Calculated properties

compound; symmetry; system; functional; remark; result
boron arsenide; F-43m; in uniaxial strain normal to (100), lateral lattice held; r²SCAN; -; minimum eigenvalue of the acoustic tensor at 27% tensile strain 8.3 GPa
PdSi; Pnma; MnP-type structure, axes b < a < c, in tension along [100], other stresses relaxed; r²SCAN; past the first instability in r2SCAN; "minimum eigenvalue of the acoustic tensor at 15% tensile strain 17.7 GPa; minimum eigenvalue of the acoustic tensor at 17.5% tensile strain 7.2 GPa"
scandium trialuminide; Pm-3m; L12 structure, under a constant hydrostatic pressure of 8 GPa, in tension along [100], other stresses relaxed, stress and strain counted from the hydrostatic state; r²SCAN; past the first instability in r2SCAN; "minimum eigenvalue of the acoustic tensor at 17.5% tensile strain 7.2 GPa; minimum eigenvalue of the acoustic tensor at 20% tensile strain 11.3 GPa; minimum eigenvalue of the acoustic tensor at 22.5% tensile strain 11.3 GPa; minimum eigenvalue of the acoustic tensor at 25% tensile strain -0.1 GPa"
nickel trialuminide; Pnma; cementite-type structure, axes c < a < b, in tension along [001], other stresses relaxed; r²SCAN; -; minimum eigenvalue of the acoustic tensor at 13.8% tensile strain 17.2 GPa